Simulation summary

We ran HSEsol+SOC on the (001) surface of BiSO3F (P21/m) (12.9 Å film) and found that its ionization energy is 7.25 eV.